Computed values

Crystal; System; Functional; Remark; log10 of the rate coefficient for molecular desorption in s⁻¹ at 150 °C; log10 of the rate coefficient for molecular desorption in s⁻¹ at 250 °C; log10 of the rate coefficient for molecular desorption in s⁻¹ at 350 °C
amorphous HfO2 film surface with an areal OH density of 6.7/nm²; "tricarbonyl(trimethylenemethane)ruthenium adsorbed on a full inhibitor layer of acetylacetone (enol) (bound by Hacac + OH* → C5H7O2* + H2O; 3.3 per nm²), less one molecule per cell,, 1.19 nm² of surface per supercell"; transition-state theory on optB88-vdW//r2SCAN+rVV10; "not checked against measurements; one patch of a glass that a learned potential made; with estimated vibrations"; 11.0; 12.3; 13.1